Simulation summary

## α-cristobalite SiO<sub>2</sub>(101) surface with 4.9 single silanol groups per nm², band of the rock of CH3 bonded to Si (mixed with the antisymmetric Si-C stretch of CH3 bonded to Si; the 2nd highest in wavenumber of 3 such; 2 modes per cell) at the reacting site before the step O-SiMe3* + ZnEt2 → O-ZnEt* + SiMe3Et (earlier: SiMe3(NMe2) binds at O-H and loses NMe2 as HNMe2), lateral cell size 1.6 nm²
DFT (PBEsol) results
remark: not checked against measurements; rough, from few k-points
infrared intensity (per cell, summed over both in-plane directions): 97 km/mol

## Si(100)-(2×1), with one H on each dimer atom, band of the Hf-N stretch of N bonded to two C and Hf (mixed with the rock of CH3 bonded to C; skeletal bend at N bonded to two C and Hf; one mode per cell) at the reacting site after the step Si-H* + Hf(NEt2)4 → Si-Hf(NEt2)3* + HNEt2, 1.2 nm² cell
DFT (PBEsol) results
remark: not checked against measurements; the product may have lower forms
infrared intensity (per cell, field normal to the surface): 2.7 km/mol